Calculated properties

Calculations on neutral V_C in Ti4CrCN4 (R3m) (cell size N_atoms = 40) with PBEsol+DMFT yield a largest lasting moment of a d shell in the paramagnet of 2.421 μB and a largest instantaneous moment of a d shell of 2.766 μB.
With PBEsol+DMFT, we obtain for a (11-20) slab of IrCo2Pt (R-3m) (t_film = 5.3 Å) a largest lasting moment of a d shell in the paramagnet of 1.503 μB, a largest instantaneous moment of a d shell of 1.880 μB and a mass enhancement of the quasiparticles of 2.866.
With PBEsol+DMFT, we obtain for LaRhAsO (P4/nmm) a largest lasting moment of a d shell in the paramagnet of 0.130 μB, a largest instantaneous moment of a d shell of 1.205 μB and a mass enhancement of the quasiparticles of 1.135.
Calculations on a (0001)-oriented film of RuIr2Co2 (film thickness ~10 Å, plane indexed on the ordered lattice, Cu replacing the outermost Ir atoms) with PBEsol+DMFT yield a largest lasting moment of a d shell in the paramagnet of 0.688 μB, a largest instantaneous moment of a d shell of 1.601 μB and a mass enhancement of the quasiparticles of 1.863.
Calculations on W_Mn in MnGa4 (R-3m) (1 out of 6) with PBEsol+DMFT yield a largest lasting moment of a d shell in the paramagnet of 0.621 μB and a largest instantaneous moment of a d shell of 1.978 μB.
Calculations on Ga substituting for Co in Co2CuAl2 (R-3m) (1 in 14) with PBEsol+DMFT yield a largest lasting moment of a d shell in the paramagnet of 0.515 μB and a largest instantaneous moment of a d shell of 1.502 μB.
Calculations on Ta2VN3 (P-6m2) with PBEsol+DMFT yield a largest lasting moment of a d shell in the paramagnet of 0.056 μB and a largest instantaneous moment of a d shell of 1.680 μB.
With PBEsol+DMFT, we obtain for ScAgCr2O8 (I-4m2) a largest lasting moment of a d shell in the paramagnet of 0.000 μB and a largest instantaneous moment of a d shell of 1.694 μB.
With PBEsol+DMFT, we obtain for a neutral H interstitial in Ni4CuIn (F-43m) (24-atom cell) (remark: not the ground state) a largest lasting moment of a d shell in the paramagnet of 0.169 μB and a largest instantaneous moment of a d shell of 1.002 μB.
Calculations on a (10-10)-oriented film of Mg6MnGa2 (film thickness ~14 Å, plane indexed on the ordered lattice, In replacing the outermost Ga atoms) with PBEsol+DMFT yield a largest lasting moment of a d shell in the paramagnet of 3.097 μB and a largest instantaneous moment of a d shell of 3.259 μB.
Calculations on a (010) slab of wurtzite-derived ZnTiN2 (t_film = 9.7 Å) with PBEsol+DMFT yield a largest lasting moment of a d shell in the paramagnet of 0.036 μB and a largest instantaneous moment of a d shell of 1.357 μB.
Calculations on Cr9Co2Ir (Immm) with PBEsol+DMFT yield a largest lasting moment of a d shell in the paramagnet of 0.756 μB, a largest instantaneous moment of a d shell of 2.023 μB and a mass enhancement of the quasiparticles of 1.772.
Calculations on LaFeGe2 (P21/m) with PBEsol+DMFT yield a largest lasting moment of a d shell in the paramagnet of 0.408 μB, a largest instantaneous moment of a d shell of 1.814 μB and a mass enhancement of the quasiparticles of 1.396.
With PBEsol+DMFT, we obtain for In2Ga2ZnCuO8 (Pm) a largest lasting moment of a d shell in the paramagnet of 0.927 μB and a largest instantaneous moment of a d shell of 0.967 μB.
With PBEsol+DMFT, we obtain for Bi_Ca in SrCaNb2O6 (I-42m) (1 out of 4) a largest lasting moment of a d shell in the paramagnet of 0.151 μB and a largest instantaneous moment of a d shell of 1.474 μB.
With PBEsol+DMFT, we obtain for Cu_Fe (next to 4 Fe and 8 Pt) in Fe6CoPt2Ni (P4mm) (16.7% Cu substitution) a largest lasting moment of a d shell in the paramagnet of 2.600 μB and a largest instantaneous moment of a d shell of 2.814 μB.
With PBEsol+DMFT, we obtain for a (100) film of Fe2Co3Ni2 (about 8 Å thick (on the ordered crystal's own axes)) a largest lasting moment of a d shell in the paramagnet of 2.766 μB and a largest instantaneous moment of a d shell of 2.901 μB.
Calculations on a neutral Fe-on-Pt antisite (next to 4 Fe, 4 Ni and 4 Pt) in FePt4Ni3 (P4mm) (32-atom cell) with PBEsol+DMFT yield a largest lasting moment of a d shell in the paramagnet of 2.705 μB and a largest instantaneous moment of a d shell of 2.890 μB.
With PBEsol+DMFT, we obtain for ThCr2Si2-type HoFe2Si2 (I4/mmm) a largest lasting moment of a d shell in the paramagnet of 0.373 μB, a largest instantaneous moment of a d shell of 1.710 μB and a mass enhancement of the quasiparticles of 1.426.
With PBEsol+DMFT, we obtain for Fe6Co (I4/mmm) a largest lasting moment of a d shell in the paramagnet of 2.000 μB and a largest instantaneous moment of a d shell of 2.447 μB.
Calculations on a (101) slab of BaRuP (P4/nmm) (t_film = 11.2 Å) with PBEsol+DMFT yield a largest lasting moment of a d shell in the paramagnet of 0.164 μB, a largest instantaneous moment of a d shell of 1.429 μB and a mass enhancement of the quasiparticles of 1.101.
Calculations on neutral V_Co (next to 4 Ge) in Ca2Co4Ge3P (P4mm) (cell size N_atoms = 40) with PBEsol+DMFT yield a largest lasting moment of a d shell in the paramagnet of 0.286 μB and a largest instantaneous moment of a d shell of 1.395 μB.
With PBEsol+DMFT, we obtain for NaCoF3 (Cmcm) a largest lasting moment of a d shell in the paramagnet of 2.928 μB and a largest instantaneous moment of a d shell of 2.940 μB.
With PBEsol+DMFT, we obtain for a (001) slab of Fe2Co3Pt4 (C2/m) (t_film = 15.0 Å) a largest lasting moment of a d shell in the paramagnet of 2.651 μB and a largest instantaneous moment of a d shell of 2.857 μB.
With PBEsol+DMFT, we obtain for Ca_Sr (site 1 of 2) in Sr3Zr2RuO9 (P4/mmm) (1 out of 6) a largest lasting moment of a d shell in the paramagnet of 1.515 μB and a largest instantaneous moment of a d shell of 1.966 μB.
Calculations on neutral V_Al (site 4 of 8) in IrRh2Al8 (P1) (cell size N_atoms = 33) with PBEsol+DMFT yield a largest lasting moment of a d shell in the paramagnet of 0.044 μB and a largest instantaneous moment of a d shell of 1.116 μB.
With PBEsol+DMFT, we obtain for a (100)-oriented film of CuNb2O6 (with a thickness of about 11 Å, orientation given in the ordered crystal's own axes) (remark: not the ground state) a largest lasting moment of a d shell in the paramagnet of 0.823 μB and a largest instantaneous moment of a d shell of 0.932 μB.
With PBEsol+DMFT, we obtain for neutral V_Zn (site 2 of 4) in Ta3MoZn8 (P3m1) (cell size N_atoms = 36) a largest lasting moment of a d shell in the paramagnet of 0.094 μB and a largest instantaneous moment of a d shell of 1.756 μB.
With PBEsol+DMFT, we obtain for a (001) slab of CoNi2Se4 (C2/m) (t_film = 5.3 Å) a largest lasting moment of a d shell in the paramagnet of 0.161 μB, a largest instantaneous moment of a d shell of 1.432 μB and a mass enhancement of the quasiparticles of 1.297.
Calculations on SrRuNiO6 (P312) with PBEsol+DMFT yield a largest lasting moment of a d shell in the paramagnet of 1.388 μB and a largest instantaneous moment of a d shell of 2.069 μB.
Calculations on a (100) slab of WCo3 (I4/mmm) (t_film = 3.6 Å) with PBEsol+DMFT yield a largest lasting moment of a d shell in the paramagnet of 0.648 μB, a largest instantaneous moment of a d shell of 1.553 μB and a mass enhancement of the quasiparticles of 1.906.
With PBEsol+DMFT, we obtain for RuRh2Co (P4/mmm) a largest lasting moment of a d shell in the paramagnet of 0.861 μB, a largest instantaneous moment of a d shell of 1.682 μB and a mass enhancement of the quasiparticles of 1.753.